Calculated properties

* PuSb2 (Cmce), (110) surface, 6.5 Å film: PBEsol density of states within about 0.4 eV of the Fermi level 2.722 states/eV per atom, spin polarisation near the Fermi level 80.55 %, largest spin moment on one atom 5.018 μB
* trigonal Nb12Ga6B5C (P-31m, No. 162): revTPSS density of states within about 0.4 eV of the Fermi level 0.323 states/eV per atom
* hexagonal calcium palladium nickel boride (CaPdNi3B) (P6/mmm, No. 191): rev-vdW-DF2 density of states within about 0.4 eV of the Fermi level 0.566 states/eV per atom
* trigonal Pt-In compound Pt2In3 (P-3m1, No. 164), Fe replacing In (FeIn) (6-fold site), with 16.7% iron: HSE12 density of states within about 0.4 eV of the Fermi level 0.238 states/eV per atom, spin polarisation near the Fermi level -5.21 %, net spin moment of the cell 3.576 μB, largest spin moment on one atom 3.580 μB
* monoclinic In8N5P3 (Pm, No. 6): MS0 density of states within about 0.4 eV of the Fermi level 0.065 states/eV per atom
* trigonal tin silicide (SnSi5) (P3m1, No. 156), Ge replacing Si (GeSi) (site 5 of 10), 1-in-30 replacement: LDA density of states within about 0.4 eV of the Fermi level 0.096 states/eV per atom
* tetragonal barium yttrium manganese phosphide (BaYMn4P4) (P4/mmm, No. 123), neutral Ba antisite on the Y site (BaY), supercell of 40 atoms: LDA density of states within about 0.4 eV of the Fermi level 0.755 states/eV per atom, spin polarisation near the Fermi level -19.88 %, net spin moment of the cell 24.26 μB, largest spin moment on one atom 1.603 μB
* tetragonal Rh-Pt-Zn compound RhPt3Zn4 (P4/mmm, No. 123): optB88-vdW density of states within about 0.4 eV of the Fermi level 0.262 states/eV per atom